Simulation summary

scalar-relativistic r2SCAN predicts that an isolated neutral Cr–Zr atom pair (lowest electronic state found, the interaction energy over the bare nuclei's repulsion) (remark: not checked against measurements) has a screening function (0.25 Å apart) of 0.179, a screening function (0.3 Å apart) of 0.143, a screening function (0.35 Å apart) of 0.111, a screening function (0.4 Å apart) of 0.0878, a screening function (0.45 Å apart) of 0.0709 and a screening function (0.5 Å apart) of 0.0578.

r2SCAN+rVV10 predicts that the reaction Si-H + CH3OH → Si-OCH3 + H2 of one molecule with one Si-H bond in amorphous hydrogenated silicon nitride (SiN:H) with 20 atomic percent hydrogen (simulation cell Si44N62H26) (at one 1.48 Å bond picked for a low transition state, with the attacked Si bonded to 1 H and 3 N, and the leaving H to 1 Si, with the molecule beside it, before it reacts) (remark: the glass is a bond-switching model) has a distance from the attacked Si to the leaving H of 1.48 Å, a distance from the attacked Si to the molecule's O of 4.86 Å, a distance from the molecule's O to the transferred H of 0.97 Å and a distance from the leaving H to the transferred H of 5.46 Å.